{"formula": "Ge1 Pt2", "sg": "P31m, trigonal", "case": "Na replacing Ge (NaGe) (site 1 of 2), 1-in-9 replacement", "xc": "r2SCAN+SOC", "remark": "doubtful: it includes the strain energy of another functional's geometry", "substitutional energy [eV]": 1.75}
{"formula": "Sn5 Te6", "sg": "C2/m, monoclinic", "case": "Sb replacing Sn (SbSn) (site 1 of 3), 1-in-15 replacement", "xc": "rVV10", "substitutional energy [eV]": 0.25}
{"formula": "Hf5N4", "sg": "R-3m", "case": "Ta substituting for Hf (site 1 of 3), 1 in 20", "xc": "PBEsol", "substitutional energy [eV]": 1.63}
{"formula": "Sr3Cu2Zn2As4", "sg": "P-3m1", "case": "Hg substituting for Cu, 1 in 6", "xc": "SOGGA", "remark": "doubtful: it includes the strain energy of another functional's geometry", "substitutional energy [eV]": 0.78}